Vanadium on the La site in hexagonal La2O3 [P-3m1] (charge 0, spin 1, about C3v symmetry, nucleus: La with 7 O at 2.36 to 2.75 Å, 3.93 Å from the atom with the most spin, mean of 6 alike) was studied in DD-PBE0 on HSE06 geometries (remark: hardly checked against measurements for such a metal; the isotropic part lacks core polarization), where its ¹³⁹La isotropic hyperfine coupling constant equals -1.81 MHz and its anisotropic HF constant b of ¹³⁹La (defined by A∥ = a + 2b) equals -0.22 MHz.